DFT results

compound; case; theory; remark; result
clean GaP(110) surface; "etch step *PH2 + *PH → *P + PH3(g) (PH3 forming from PH2 and a neighbouring PH; once the site has reacted with 3 HBr), 1.25 nm² cell"; r²SCAN+rVV10; the product's form varies between like surfaces; dipole moment change Δμz per cell (z pointing out of the surface, after minus before the step, any volatile product removed) -0.23 e Å
(101) face of α-cristobalite (SiO2) bearing 4.9 single silanols (≡Si–OH) per square nanometre; "reaction O-SiH2I* + OH → O-SiHI* + H2O (hydrogen abstraction by a radical; following O-H* + SiH2I2 → O-SiH2I* + HI; the grafted Si is bonded to one O of the surface), 1.63 nm² cell"; r²SCAN+rVV10; the saddle may be that of another motion; change in the slab's outward dipole per supercell on going from the initial surface to the saddle point 0.24 e Å
Ge(100)-(2×1), with one H on each dimer atom; etch step (*Ge)2(*GeH)Ge(OH) + H2O(g) → (*Ge)(*GeH)Ge(OH)2 + *GeH (H2O breaking the Ge-Ge back bond), 1.28 nm² cell; r²SCAN+rVV10; -; "μ⊥(TS) − μ⊥(initial surface) per cell, positive toward the vacuum 0.15 e Å; Hirshfeld atomic charge q(O) of the reacting atom at the TS -0.20 e; Hirshfeld atomic charge q(H) of the reacting atom at the TS 0.03 e; change in outward dipole moment per cell from the initial surface to the adsorbed products 0.04 e Å"
Si0.5Ge0.5(100)-(2×1), with one Cl on each dimer atom; "etch step (*Si)GeCl3 + *Si-Cl → *Si-*Si + GeCl4(g), where the two that stay were already bonded before the step (GeCl4 leaving, with a neighbour's Cl; once the site has reacted with 2 HCl), at the Ge that starts bonded to Cl at 2.15, Cl at 2.16, Cl at 2.16 and Si at 2.45 Å, whose 2.45 Å bond breaks, 1.22 nm² cell"; r²SCAN+rVV10; "includes the strain of a crowded layer; may include the relief of strain in an etched pit; one random arrangement of the alloy"; dipole moment change Δμz per cell (z pointing out of the surface, after minus before the step, any volatile product removed) 0.04 e Å
Si(110) with a single hydrogen atom chemisorbed on each first-layer silicon atom; etch step (*Si)(*SiH)2Si(OCH3) + HF(g) → (*Si)(*SiH)SiF(OCH3) + *SiH2 (HF breaking the Si-Si chain bond), 1.25 nm² cell; r²SCAN+rVV10; -; "μ⊥(TS) − μ⊥(initial surface) per cell, positive toward the vacuum -0.16 e Å; Hirshfeld atomic charge q(F) of the reacting atom at the TS -0.18 e; Hirshfeld atomic charge q(H) of the reacting atom at the TS 0.02 e; change in outward dipole moment per cell from the initial surface to the adsorbed products -0.07 e Å"
β-Si3N4(0001) with 6.0 NH2 and 6.0 NH per nm²; etch step (*N)2(*NH)SiF + HF(g) + MeOH(g) → (*N)2SiF2···*NH2 + CH3OH(g) (HF adding across the Si-N back bond (to *NH), with MeOH as the proton's relay), 1.50 nm² cell; r²SCAN+rVV10; -; dipole moment change Δμz per cell (z pointing out of the surface, after minus before the step, any volatile product removed) -0.05 e Å
4H-SiC(000-1), with one H on each top C atom; "etch step (*Si)2CH2 + H(g) → (*Si)CH3 + *Si• (H• breaking the C-Si back bond, from the C side; once the site has reacted with 1 H2), 0.98 nm² cell"; r²SCAN+rVV10; on the hexagonally stacked one of this polytype's two terraces; change in outward dipole moment per cell from the initial surface to the adsorbed products -0.05 e Å